Computed values

With GAM, we obtain for PbZn4SSe4 [I-4m2, tetragonal] an atomic volume of 27 Å³ per atom. With GGA-PBEsol, we obtain for PtInSi [P4/nmm] (+0.75% uniaxial strain along [110]) an atomic volume of 19 Å³ per atom. Calculations on SrZn6 [P4/mmm, tetragonal] with rMS-RPBEl yield an atomic volume of 20 Å³ per atom. With GGA-PBEsol, we obtain for Pb2W2N5 [C2/m, monoclinic] an atomic volume of 16 Å³ per atom. Calculations on Mg2RhAl3 [R-3m] (at 15 GPa) with HSE yield an atomic volume of 15 Å³ per atom. With r²SCAN, we obtain for CoNiAl12 [P-1, triclinic] (ε_[001] = +2.4%, uniaxial) an atomic volume of 15 Å³ per atom. With HSE, we obtain for MnZr3O [Cmcm, orthorhombic] an atomic volume of 16 Å³ per atom. With PET-MAD-S 1.6 (machine-learned potential), we obtain for Ag2AlInS2Te2 [C2] an atomic volume of 27 Å³ per atom.